Simulation summary

a-In–Ga–Zn–O with cation ratio In:Ga:Zn = 2:1:3, O atom (bonded to 1 In and 3 Zn; 2.95 Å from the defect) at an O vacancy holding one H (charge +1; as H on metal; the missing O was bonded to 4 In; nearest metals In at 2.1 Å, In at 2.2 Å, In at 2.4 Å, In at 2.7 Å and Zn at 3.0 Å) by LAK on r²SCAN geometries (remark: such values missed their lab check; a learned potential made the glass) -> NQCC C_Q for ¹⁷O 1.79 MHz
TaSi2 (P6222), free-standing 1.2 nm thick (10-10) film, 17 atomic layers, both faces Si-terminated and cut 0.66 Å above the next Si layer, 300 K, current along [1-210] by PBEsol on rescaled r²SCAN geometries (remark: not checked against measurements) -> ballistic electrical conductance per unit width with a rigid -0.2 eV shift of the Fermi level 3.89 G₀/nm, ballistic electrical conductance per unit width with a rigid -0.1 eV shift of the Fermi level 3.79 G₀/nm, ballistic electrical conductance per unit width with a rigid +0.1 eV shift of the Fermi level 4.74 G₀/nm, ballistic electrical conductance per unit width with a rigid +0.2 eV shift of the Fermi level 4.12 G₀/nm
corundum-type gallium oxide, lithium dopant on a gallium site by r²SCAN with HSE06 band edges + a polaron self-interaction correction (remark: the host's gap may be too narrow; the carriers probably lie mostly on the host's atoms) -> (-/2-) double acceptor level above the valence band 1.67 eV, (-/2-) double acceptor level below the conduction band 2.96 eV
a single F adatom on Mg(0001) by transition-state theory on r²SCAN+rVV10 (remark: this method missed its lab check on barriers) -> hop frequency per pathway in the easiest direction at 25 °C 4.6e+07 s⁻¹, hop frequency per pathway in the easiest direction at 100 °C 4.5e+08 s⁻¹, hop frequency per pathway in the easiest direction at 250 °C 6.2e+09 s⁻¹, hop frequency per pathway in the easiest direction at 400 °C 2.6e+10 s⁻¹
a-In–Ga–Zn–O with cation ratio In:Ga:Zn = 1:4:1, O atom (bonded to 2 In and 1 Ga; to 2 In and 2 Ga without the defect; 2.90 Å from the defect) at an O vacancy (charge +2; the missing O was bonded to 1 In, 2 Ga and 1 Zn; nearest metals In at 2.4 Å, Ga at 2.5 Å, Zn at 2.7 Å, Ga at 2.8 Å and Zn at 3.2 Å) by r²SCAN (remark: not checked against measurements; a learned potential made the glass; includes a lasting rearrangement of the glass; without the cell's charged background, about 0.2 eV higher per unit of positive charge; with the core hole its sign may differ) -> initial-state ΔBE(O 1s) vs. the O mean in the defect-free film 0.02 eV, O 1s binding energy shift in the initial-state approximation, relative to the same atom without the defect -0.05 eV
W (tungsten) (Im-3m), [01-1]-oriented step edge, as found on vicinal surfaces inclined toward (111), on the (211) face, single-layer height, without reconstruction by LDA on rescaled PBEsol geometries (remark: not checked against measurements; not converged with the slab's thickness or the k-mesh; not resolved from the numerical error) -> step-step interaction coefficient A (energy per unit length A/w², terrace width w) -458 meV Å
a-In–Ga–Zn–O with cation ratio In:Ga:Zn = 4:1:1, O atom (bonded to 3 In; 2.88 Å from the defect) at interstitial H (charge +1; as a hydroxyl; nearest metals In at 2.5 Å, Zn at 2.5 Å, In at 2.6 Å, In at 2.8 Å and In at 3.0 Å) by r²SCAN (remark: not checked against measurements; a learned potential made the glass; without the cell's charged background, about 0.2 eV higher per unit of positive charge; with the core hole its sign may differ) -> initial-state ΔBE(O 1s) vs. the O mean in the defect-free film -0.14 eV, O 1s binding energy shift in the initial-state approximation, relative to the same atom without the defect 0.07 eV
metathesis reaction TaI5 + SiH(CH3)3 → TaHI4 + SiI(CH3)3 in the gas phase by ωB97X-D3(BJ) -> ΔS‡(298 K, 1 bar) relative to separated reactants on the singlet surface -178.6 J/(mol K), change in zero-point energy on going from the free reactants to the singlet transition state 2.7 kJ/mol
an O vacancy near the interface of HfO2/SiO2 on Si(001) (model 2), 0.6 Å into the amorphous SiO2 from interface 3, the second interface of SiO2 with HfO2, at a site bonded to 1 Hf + 1 Si by TASK (remark: one site in one model; a nearby site is lower; a lower state of another sort isn't counted; the same calculation in HSE06 missed its lab check) -> effective correlation energy U for defect charge q = +1 0.03 eV
amorphous HfO2 surface with OH at an areal density of 6.7 nm⁻², N atom (in a molecule with no bond to the surface; bonded to H and 2 Si; accepting an H bond from O, donating an H bond to O) of intact adsorbed SiMe3(NHSiMe3), adsorbed at a surface density of 0.84 × 10¹⁴ per cm² by HSE06 ΔSCF on r²SCAN+rVV10 geometries (remark: its lab check passed, but had no case like this; one small patch, and a learned potential made the glass) -> N 1s binding energy (referenced to the vacuum level of the adsorbate-free surface, calibrated to one measured line) 402.65 eV
Ta2AlC (P6_3/mmc), gold dopant on a tantalum site by RPBE on r²SCAN geometries (remark: not checked against measurements) -> solution energy of Au relative to bulk Au and bulk Ta 2.65 eV
Mo (Im-3m), Cu-Cu pair (Cu on Mo's site), 108-site supercell, 4.44 Å apart, on lattice sites 4.46 Å apart, sharing 2 host neighbours by r²SCAN (remark: this method missed its lab check on indium's pairs in Cu and Ag) -> binding energy of the complex (positive if association is favoured) 0.007 eV
bixbyite indium oxide, cobalt dopant on an indium site, at the In site with 6 O neighbors (average distance 2.18 Å), spin moment 3 μB in the +1 charge state and 4 μB in the 0 charge state, with the +1 charge state in a metastable structure by DD-r²SCAN (remark: the host also self-traps holes; such barriers missed their lab check, and real ones can be far lower) -> Marcus hole-capture barrier, q = 0 0.00 eV
Cl interstitial defect in amorphous InGaZnO4, cooling rate = 3 K/ps, charge -1, as a chloride ion, with Cl bonded to Zn at 2.47 Å, Zn at 2.59 Å, Zn at 2.83 Å by r²SCAN (remark: a learned potential made the glass) -> highest harmonic frequency from a partial Hessian of the defect atoms only 203 cm-1, net charge on that Cl (Bader partitioning) -0.70 e
zincblende gallium arsenide, tin dopant on an arsenic site, charge state +1, 2 unpaired electrons, free-carrier scattering neglected, defect concentration 1 × 10²⁰ cm⁻³ by PBEsol (partly with r²SCAN force constants) + T-matrix and Boltzmann transport (remark: the same calculation in r2SCAN missed its lab check on dopants that give free carriers; leaves out scattering by the defect's spin or reorientation; rough, as its electronic state depends on the k-points) -> average defect scattering rate of 0.5 THz phonons from mass contrast alone 0.0055 ns⁻¹, average defect scattering rate of 1 THz phonons from mass contrast alone 0.12 ns⁻¹, average defect scattering rate of 1.5 THz phonons from mass contrast alone 1.5 ns⁻¹, average defect scattering rate of 2 THz phonons from mass contrast alone 8.5 ns⁻¹, average defect scattering rate of 3 THz phonons from mass contrast alone 4.9 ns⁻¹, average defect scattering rate of 4 THz phonons from mass contrast alone 3.4 ns⁻¹
bare (001) surface of the monoclinic polymorph of ZrO2, ordered monolayer of the carboxylic acid C19H38O2 (R-COOH → RCOO* + H*, R = octadecyl, H* on a surface anion), Γ = 2.48 molecules nm⁻², 2/cell by rev-vdW-DF2 (remark: not checked against measurements; the surface may rebuild to a lower form; includes a rearrangement of the surface) -> energy change per molecule on reaction of the gas with the uncoated surface (negative if energy is released) -3.70 eV, reaction energy per unit area relative to the uncoated surface and gas-phase molecules (negative = favorable) -9.2 eV/nm²
IrAl (Pm-3m), randomly placed F atoms on Ir sites, 6.1 per 100 lattice sites, or 12% of the Ir sites by PBEsol (remark: many defects may have changed form on relaxing; not fully relaxed) -> shortest F–F distance 2.16 Å, minimum interatomic distance r_min for F-Ir pairs 2.27 Å, minimum interatomic distance r_min for F-Al pairs 1.85 Å, shortest Ir–Ir distance 2.80 Å, minimum interatomic distance r_min for Ir-Al pairs 2.44 Å, shortest Al–Al distance 2.66 Å
alpha-Al2O3 (R-3c), C on O's site next to Si on Al's site, charge +2, spin 1/2, about C1 symmetry, nucleus: O with 4 Al at 1.83 to 1.99 Å, 2.51 Å from the atom with the most spin by DD-PBE0 on HSE06 geometries -> isotropic ¹⁷O HFCC -19.5 MHz, ¹⁷O anisotropic hfi parameter (A∥ − a)/2 -8.90 MHz, ¹⁷O quadrupolar coupling constant CQ 2.56 MHz, Voronoi spin population of the atom 0.051 electrons
vacuum-separated ZrO2 (001) slab containing 6 cation layers and constructed from the monoclinic structure (space group P21/c), 2×1 cell, bare, 1 Be_Zr + 1 V_O per 54 Å² cell, dopants in the second cation layer by one-shot HSE06 on r²SCAN+rVV10 orbitals and geometries (remark: not checked against measurements; the k-mesh can miss a band edge) -> depth of the valence band maximum below the vacuum level of the face near the dopants 8.82 eV, ionisation energy of the far face 8.87 eV, electron affinity (EA) at the face closest to the dopants 3.39 eV, electron affinity χ on the far side of the film 3.43 eV, theoretical energy band gap (counting any surface states) 5.4 eV
CF2 adsorbed on hydroxylated α-quartz SiO2(10-10) (7.6 vicinal SiOH nm⁻²), 0.76 intact molecules per nm² by HSE06-D3//r²SCAN+rVV10 (remark: the same calculation in r2SCAN+rVV10 missed its lab check; at best metastable, as a reacted form is lower in r2SCAN+rVV10) -> adsorption energy, negative when adsorption is favourable -0.41 eV
Ru2Al3 (I4/mmm), V_Al–C complex, most stable Al vacancy site, C with 4 Ru and 1 Al neighbors by RPBE on rescaled r²SCAN geometries (remark: not checked against measurements) -> interstitial C–vacancy binding energy without zero-point correction (positive = attractive) 2.08 eV, trapping energy of interstitial carbon at the vacancy (positive if trapping is favourable, including r2SCAN zero-point energy) 2.09 eV
Al3Ti (titanium trialuminide) (I4/mmm), site-exchange disorder, D0₂₂ structure, antisite disorder with LRO S = 0.00 (1 ordered, 0 random), initial magnetic moments parallel by r²SCAN on PBEsol geometries (remark: a cell changed shape, which a film might not allow; this functional tends to overestimate metals' moments; relaxed without spin) -> average local moment magnitude 0.01 μB, largest absolute magnetic moment on any atom 0.42 μB
antipolar orthorhombic (Pbca) Hf0.5Zr0.5O2 with Er on 6.25% of the cation sites and compensating vacancies on 1.56% of the O sites, clamped to the polar phase's (111) plane at -2% biaxial strain, in its own lowest orientation, one quasi-random Hf15Zr15Er2O63 cell by r²SCAN+rVV10 -> effective CN of O 3.4, d_mean(O), bond length 2.128 Å
OsAl (Pm-3m), antimony diffusing by the vacancy mechanism, Al-site species + V_Al pair, chemical-potential range cut off by elemental precipitation or spontaneous vacancies, stability against other compounds not imposed by PBEsol on r²SCAN geometries (remark: the same calculation in r2SCAN missed its lab check; an upper bound; diffusion in real samples may be far faster) -> activation energy of diffusion with equilibrium vacancies, Os-rich 5.89 eV, activation energy of diffusion with equilibrium vacancies, Al-rich 6.59 eV
gaseous Sn(OH)3, name: trihydroxotin by binary-encounter-Bethe (BEB) theory on Hartree-Fock orbitals with an ωB97M-V threshold (remark: this method missed its lab check) -> maximum total electron-impact ionization cross section 8.47 Å²
uncovered (0001) face of ruthenium, F atom (bonded to Ta, and to Ru of the surface; one of 3 alike) of intact adsorbed TaF5, adsorbed at a surface density of 0.99 × 10¹⁴ per cm² by PBEsol ΔSCF on r²SCAN+rVV10 geometries (remark: not checked against measurements) -> ΔEB(F 1s) + Φ(adsorbate-free surface), relative to the average over 5 F bonded to Ta in gaseous TaF5 -3.46 eV
cubic yttrium oxide (Ia-3), aluminum–nitrogen defect pair (Al_Y–N_O), charge +4, C1 symmetry, local vibrational mode: the 2nd highest of 6, an asymmetric O-N-O stretch by r²SCAN (remark: its lab check passed, but had no case like this) -> isotopic shift in harmonic frequency on replacing the defect's ¹⁴N with ¹⁵N -19.3 cm-1
TaC (tantalum carbide) (Fm-3m), antimony dopant on a carbon site, chemical potentials bounded by the elemental phases or spontaneous vacancy formation, competing compounds not considered by r²SCAN (remark: not checked against measurements; may not be converged with the cell's size) -> Sb impurity formation energy in the Ta-rich limit, referenced to bulk Sb 7.93 eV, Sb impurity formation energy in the C-rich limit, referenced to bulk Sb 8.56 eV
Cr solute atom at the Σ3 (112) symmetric tilt grain boundary about [1-10] in fcc Rh, Γ = 1/0.71 atoms/nm² by PBEsol (remark: only its sign in r2SCAN was checked against measurements) -> Rice-Wang strengthening energy per solute atom (positive = strengthening, negative = embrittling), solute in its most stable site on either fracture surface -0.23 eV
unsupported (0001)-oriented slab of 6 cation layers from the P-3m1 hexagonal polymorph of La2O3, hkl referred to a 3.9×3.9×6.1 Å cell, p(2×2) surface cell, clean surfaces, 2 Sr substituting La and 1 O vacancy per 53 Å², dopants in the topmost cation layer by r²SCAN on r²SCAN+rVV10 geometries (remark: the same calculation in r2SCAN+rVV10 missed its lab check) -> segregation energy from the film center, negative if favorable -0.144 eV per Sr
N_O near the a-Al2O3/a-InGaZnO4 interface, 5.2 Å into the amorphous Al2O3 from interface 2, at a site bonded to 3 Al, Fermi level at the VBM of amorphous InGaZnO4, against N2 molecules and O2 molecules by HISS (remark: one site in one model; a nearby site is lower; a lower state of another sort isn't counted; includes a wider rearrangement of the stack; not converged with the cell's size; an unsure charge correction; not checked against measurements) -> defect formation energy in charge state +4 -5.36 eV
MgZnSe2 (P-4m2), scandium dopant on a zinc site, chemically ordered alloy, elemental reservoirs (Δμi = 0 for all species) by rev-vdW-DF2 with HSE06 band edges (remark: not checked against measurements) -> ΔHf (EF = E_VBM + Eg/2) -1.72 eV, thermodynamically stable charge state at EF = E_VBM + Eg/2 1 e